Computed values

Task: estimate the r2SCAN meta-GGA result for Rh4 Sn5 (Fmmm, No. 69).
Answer: states at Fermi level with spin-orbit coupling 0.34 per eV per atom

Task: estimate the r2SCAN meta-GGA result for Ca1 La1 N2 Rh2 (P-4m2, No. 115).
Answer: shear modulus 50.5 GPa, Young's modulus 133 GPa, Poisson ratio 0.32, density 6.67 g/cm³, hydrostatic bulk modulus 112 GPa and universal anisotropy index 2.4

Q: What does r2SCAN meta-GGA give for Ca6MgNi (R-3m) (remark: metallic, and in good metals electrons carry most of the heat)?
A: The bulk over shear modulus is 3.02, the longitudinal sound speed is 3.92 km/s, the transverse sound speed is 1.88 km/s, the mean sound speed is 2.11 km/s, the Debye temperature is 189 K and the minimum lattice thermal conductivity is 0.39 W/(m K).

Q: What does r2SCAN+rVV10 give for Sn4TeSe4 (I4/m)?
A: The resistivity times mean free path along worst axis is 26.2 ×10⁻¹⁶ Ω m².